First-principles data

[rev-vdW-DF2//r2SCAN+rVV10] clean AlAs(110) slab, reaction Be (adatom) + Al (top layer) → Be (top layer) + Al (adatom) (incorporation of an adatom), 1.36 nm² cell (remark: not checked against measurements): energy of incorporation, negative if favored = -0.93 eV
[rev-vdW-DF2//r2SCAN+rVV10] clean AlAs(110) slab, reaction Te (adatom) + As (top layer) → Te (top layer) + As (adatom) (incorporation of an adatom), 1.36 nm² cell (remark: not checked against measurements): energy of incorporation, negative if favored = 0.05 eV
[RPBE//r2SCAN+rVV10] adsorbate-free GaAs(110), reaction Te (adatom) + As (top layer) → Te (top layer) + As (adatom) (incorporation of an adatom), 1.35 nm² cell (remark: not checked against measurements): incorporation energy, with negative values meaning that incorporation is favored = 0.08 eV
[HSE06-D3(BJ)//r2SCAN+rVV10] clean Si(001)-2×1, strained by +3.0% in its plane, reaction Pb (adatom) + Si (top layer) → Pb (top layer) + Si (adatom) (incorporation of an adatom), 2.51 nm² cell (remark: not checked against measurements): incorporation energy, with negative values meaning that incorporation is favored = 0.17 eV